First-principles data

Within GGA-PBEsol, polar orthorhombic (Pca21) Hf0.5Zr0.5O2 with Ge on 6.25% of the cation sites and Ti on 6.25% of the cation sites (stress-free, one quasi-random Hf14Zr14Ge2Ti2O64 cell) is found to have a one third of the trace of the static dielectric tensor at fixed strain of 28.8, a low-frequency dielectric constant along [100], the long axis, at constant strain of 22.2, an ε_22(0), electronic plus ionic, at fixed strain of 32.5 and a static dielectric constant parallel to the polarization axis c at constant strain of 31.6.

the Be–Hg pair (neutral atoms, isolated) (lowest electronic state found, spin-unrestricted) was studied in scalar-relativistic PBE0 (remark: unlike r2SCAN's), where its net number of unpaired electrons at 1.5 Å equals 0.00.

the gas-phase dissociative ionization e⁻ + acac → CH3CCHC(O)CH3 + O⁺ + 2 e⁻ (parent molecule: the neutral radical of the acetylacetonato ligand) was studied in PBE0-D3(BJ)//ωB97X-D3(BJ) (remark: not checked against measurements), where its thermochemical threshold at 0 K equals 19.26 eV.

an Zr atom at an interstitial site inside a suspended 1T-ZrSe2 monolayer was studied in r2SCAN+rVV10 (remark: a shallow level, mostly set by the cell's size; depends on the cell's size; the same atoms are lower as another defect; such values missed their lab check), where its trap level E_t − E_v (+/0) equals 0.71 eV, its trap depth E_c − E_t (+/0) equals 0.13 eV and its CTL (+1/0) w.r.t. vacuum equals -5.28 eV.

Within RPBE ΔSCF on r2SCAN+rVV10 geometries, a C atom (in C7H18NSi, which has no bond to the surface; bonded to 2 H, N and C; one of 2 alike) of reacted trimethyl(pyrrolidino)silane (turned into C7H18NSi (with H from the slab, with no bond to the surface)) on TiN(111), with a full layer of O in the places of the next N, and H on one O in three (coverage 1.08 per nm²) (remark: not checked against measurements; an idealized termination; other products may be lower; the hole is probably overscreened in this small cell; a charge-transfer final state, so the main line may lie higher) is found to have a core-level C 1s binding-energy shift (relative to C bonded to 2 H, N and C in gaseous SiMe3(NC4H8), after adding the adsorbate-free surface's work function) of -0.17 eV.

the Cr–Ru pair (neutral atoms, isolated) (lowest electronic state found, relative to the separate atoms) was studied in scalar-relativistic Hartree-Fock (remark: not checked against measurements), where its interaction energy at a separation of 1.2 Å equals 40.25 eV, its interaction energy at a separation of 1.3 Å equals 25.14 eV, its interaction energy at a separation of 1.4 Å equals 16.43 eV, its interaction energy at a separation of 1.5 Å equals 11.50 eV, its interaction energy at a separation of 1.6 Å equals 8.499 eV and its interaction energy at a separation of 1.8 Å equals 4.648 eV.

Within B2GP-PLYP-D3(BJ)//ωB97X-D3(BJ), the gas-phase ion-pair formation e⁻ + AgCl → Ag⁺ + Cl⁻ + e⁻ (remark: not checked against measurements) is found to have a thermochemical threshold at 0 K of 7.13 eV.

cyclo[CH(O)CHCHCHCH]_ads → Cp_ads + O_ads on the (111) facet of Ni was studied in r2SCAN+rVV10//rev-vdW-DF2 (remark: not checked against measurements), where its ΔE_rxn (species adsorbed separately) equals -1.06 eV.